Simulation summary

atomic H adsorbed on Ru(0001) precovered with 1.3 cod per nm², 1.59 nm² cell, cod: 1,5-cyclooctadiene by r2SCAN+rVV10//rev-vdW-DF2 (remark: the same calculation in rev-vdW-DF2 missed its lab check on clean surfaces) → formation energy (against H2(g)) -0.72 eV